Simulation summary

At the DFT (r2SCAN) level, Zn2Au2O3 (P21/c) shows a D_calc of 10.14 g/cm^3, an energy above the lowest-energy combination of other phases of 47 meV/atom and a density of states at the Fermi level of 0.10 per eV per atom. At the DFT (r2SCAN) level, monoclinic ZrSi6 (C2/m, #12) shows a calculated E_g of 0.00 eV. According to a learned potential, at 300 K with vibrations, on a structure that the potential relaxed and DFT didn't, BiPtRhIrO6 (P2/m) has a mean atomic volume at T = 300 K from a machine-learned force field with lattice vibrations of 11.92 Å^3/atom. At the r2SCAN+rVV10 level, a (011)-oriented surface of orthorhombic AgAsS (Pnma, #62) shows a surface energy γ of 0.51 J/m². According to DFT (PBEsol), CaCeBiAuO6 (P2/m) has a cell volume per atom of 14.2 Å^3/atom. At the DFT (r2SCAN) level, tetragonal Li2NiRh5B2 (P4/mbm, #127) shows an incompressibility of 186 GPa. At the r2SCAN+U level, hexagonal MnFeGa2Rh4O12 (P-6m2, #187) shows a formation enthalpy of -1.46 eV/atom. At the r2SCAN+U+rVV10 level, orthorhombic NiCoScF7 (Pna21, #33) shows a calculated E_g^dir of 4.06 eV. According to DFT (r2SCAN), tetragonal Fe2Rh3Be4Si (P4/mmm, #123) has a formation enthalpy of -0.43 eV/atom. According to r2SCAN+U, RbFe2F6 (Pnma) has a highest magnetic moment on any atom of 4.06 μ_B, a saturation magnetization of 0.00 T and a lowest energy among non-FM spin configurations, referenced to FM of -34 meV per magnetic atom. At the r2SCAN+rVV10 level, the (100) surface of β-PbO (Pbcm) shows an ionization potential of 5.00 eV. According to r2SCAN+rVV10, monoclinic ZrN2O5 (C2/m, #12) has a magnetic moment of 0.00 μB/atom.